DFT results

With HSE06, we obtain for the (100) surface of NiAgCu5 (space group I4mm) (3.9 Å film) (remark: doubtful) an electron work function of 4.18 eV. With WC, we obtain for the (001) NiZrSi surface (space group P4/nmm) (t_film = 19.0 Å) an electron work function of 3.06 eV.